Task: estimate the DD-PBE0 result for interstitial H in a non-crystalline In-Sn-Zn mixed oxide (In:Sn:Zn = 1:1:1 by moles of metal) (remark: a learned potential made the glass; not checked against measurements).
Answer: σ of the lowest one-hop proton barrier to another O over sites, charge +1 0.27 eV

Task: estimate the HISS result for one F atom replacing one O atom in amorphous In-Ga-Zn oxide (In:Ga:Zn atomic ratio 5:1:3) (remark: a learned potential made the glass; not checked against measurements; a lower hop is often missed; one hop doesn't show how mobile it is).
Answer: site-to-site standard deviation of the lowest single-hop migration barrier of F in charge state +1 0.55 eV